In<sub>3</sub>P<sub>2</sub>As (I-4m2)
functional: PBEsol
remark: doubtful: the gap is so narrow that the bands may be inverted
average electron effective mass: 0.02 m₀

WMoS<sub>3</sub>Te (P3m1), -3% equibiaxial strain in (0001)
functional: PBE+D3(BJ)
length of lattice vector a: 3.135 Å
cell parameter along the c axis: 12.58 Å
density: 7.808 g/cm3
mean nearest-neighbour distance: 2.444 Å
shortest S–neighbor distance in the first coordination shell: 2.388 Å
longest S bond length in the first coordination shell: 2.398 Å

BaInNH2 (P-6m2)
functional: PBE
remark: doubtful: it includes the strain energy of another functional's geometry
formation energy per atom: 0.04 eV atom⁻¹

Ga<sub>3</sub>AlB<sub>2</sub>N<sub>6</sub> (P-6m2)
functional: vdW-DF-cx
remark: doubtful: it includes the strain energy of another functional's geometry
formation energy per atom: -0.24 eV atom⁻¹

MgSnO2 (I4mm)
functional: LAK
remark: doubtful: it includes the strain energy of another functional's geometry
formation energy per atom: -2.09 eV atom⁻¹

ScAl3O6 (R3), -1% biaxial strain in the (0001) plane
functional: PBEsol
remark: doubtful
reciprocal of the direction-averaged inverse hole effective mass: 2.886 m₀

InGaN2 (R-3m)
functional: optB88-vdW
lowest optical phonon frequency at Γ (imaginary shown as negative): 95.16 cm^-1

ScInN2 (Cm), -2.25% uniaxial strain along [010], other dimensions held
functional: PBE
remark: doubtful
E<sub>strained</sub> − E<sub>unstrained</sub>: 7.483 meV per atom